Calculated properties

formula	space group	functional	volume [Å^3/atom]
GeSi2O6	C222	rigid-ion Morse (force field)	15